{"compound": "FeMnY2Ge2C", "space_group": "#8", "method": "r2SCAN meta-GGA", "d_NN(Fe–C) [angstrom]": 1.81, "d_NN(Mn–C) [angstrom]": 1.87, "d_NN(Fe–Ge) [angstrom]": 2.40, "d_NN(Mn–Ge) [angstrom]": 2.44, "d_NN(Y–C) [angstrom]": 2.59}